AlTi3N4 (aluminum titanium nitride) (space group Pm-3m, no. 221) by r2SCAN (remark: metallic, and in good metals electrons carry most of the heat) -> electronic thermal conductivity by Wiedemann Franz at 300 K 33.00 W/(m K), Debye mean of the sound speeds 6.95 km/s, highest sound speed in any direction 10.49 km/s, lowest sound speed in any direction 6.25 km/s, acoustic impedance of a polycrystal 53.0 MRayl, least lattice thermal conductivity at 300 K by Cahill's model 1.74 W/(m K)
Sc4AsTe3 (space group Cmmm, no. 65) by r²SCAN+rVV10 (remark: metallic, and in good metals electrons carry most of the heat) -> electronic thermal conductivity by Wiedemann Franz at 300 K (r2SCAN) 16.00 W/(m K), Debye mean of the sound speeds 3.04 km/s, highest sound speed in any direction 5.55 km/s, lowest sound speed in any direction 2.32 km/s, acoustic impedance of a polycrystal 26.8 MRayl, least lattice thermal conductivity at 300 K by Cahill's model 0.65 W/(m K)
Hf3Ge2 (hafnium germanide) (space group P4/mbm, no. 127) by r2SCAN (remark: metallic, and in good metals electrons carry most of the heat) -> electronic thermal conductivity by Wiedemann Franz at 300 K 16.00 W/(m K), Debye mean of the sound speeds 3.07 km/s, highest sound speed in any direction 4.90 km/s, lowest sound speed in any direction 2.43 km/s, acoustic impedance of a polycrystal 56.8 MRayl, least lattice thermal conductivity at 300 K by Cahill's model 0.75 W/(m K)
Ti3Si2 (space group P4/mbm) by r2SCAN (remark: metallic, and in good metals electrons carry most of the heat) -> electronic thermal conductivity by Wiedemann Franz at 300 K 23.00 W/(m K), Debye mean of the sound speeds 5.55 km/s, highest sound speed in any direction 8.77 km/s, lowest sound speed in any direction 4.18 km/s, acoustic impedance of a polycrystal 36.4 MRayl, least lattice thermal conductivity at 300 K by Cahill's model 1.28 W/(m K)
LiRu2B2 (lithium ruthenium boride) (space group P4/mbm, no. 127) by r2SCAN (remark: metallic, and in good metals electrons carry most of the heat) -> electronic thermal conductivity by Wiedemann Franz at 300 K 20.00 W/(m K), Debye mean of the sound speeds 4.62 km/s, highest sound speed in any direction 8.57 km/s, lowest sound speed in any direction 3.29 km/s, acoustic impedance of a polycrystal 59.2 MRayl, least lattice thermal conductivity at 300 K by Cahill's model 1.48 W/(m K)
Cr3Si-type Nb3Sb by r2SCAN (remark: metallic, and in good metals electrons carry most of the heat) -> electronic thermal conductivity by Wiedemann Franz at 300 K 11.00 W/(m K), Debye mean of the sound speeds 3.45 km/s, highest sound speed in any direction 6.05 km/s, lowest sound speed in any direction 2.84 km/s, acoustic impedance of a polycrystal 51.7 MRayl, least lattice thermal conductivity at 300 K by Cahill's model 0.85 W/(m K)
intermetallic YCoAl2 (space group Cmcm, no. 63) by r²SCAN+rVV10 (remark: metallic, and in good metals electrons carry most of the heat) -> electronic thermal conductivity by Wiedemann Franz at 300 K (r2SCAN) 20.00 W/(m K), Debye mean of the sound speeds 3.60 km/s, highest sound speed in any direction 6.93 km/s, lowest sound speed in any direction 2.80 km/s, acoustic impedance of a polycrystal 28.2 MRayl, least lattice thermal conductivity at 300 K by Cahill's model 0.91 W/(m K)